Simulation summary

Q: What does harmonic transition-state theory on RPBE//rev-vdW-DF2 give for the splitting of surface-bound Mo(NH₂)(OH) into surface-bound MoO(NH₂) and one hydrogen adatom on the (001) face of beta-Mo₂N terminated by molybdenum and nitrogen?
A: The lg(k_rev/s⁻¹) at 300 °C, site-normalised, unit coverages is -0.7.

Task: estimate the harmonic transition-state theory on r²SCAN+rVV10//rev-vdW-DF2 result for the reaction CH2OH* → HCHO* + H* on Si-terminated TaSi2(10-12) (remark: the same calculation in rev-vdW-DF2 missed its lab check on barriers; the surface itself rearranges).
Answer: lg(k_rev/s⁻¹) at 300 °C, site-normalised, unit coverages 0.3

Q: What does harmonic transition-state theory on RPBE//rev-vdW-DF2 give for the bond scission of adsorbed SiHF that gives SiH* and F* on ruthenium (0001) (remark: the barrier may be far too high, as the path may not begin at the reactant's lowest pose)?
A: The lg(k_rev/s⁻¹) at 300 °C, site-normalised, unit coverages is 9.9.

Q: What does harmonic transition-state theory on RPBE//rev-vdW-DF2 give for dissociation of adsorbed cyclo[CH₂CH₂CH₂CH₂CH₂] into cyclo[CH₂CH₂CH₂CH₂CH]* and H* on Co/Si-terminated CoSi(100)?
A: The lg(k_rev/s⁻¹) at 300 °C, site-normalised, unit coverages is 9.8 and the log10 of the reaction probability per gas-surface collision at 300 °C is -12.7.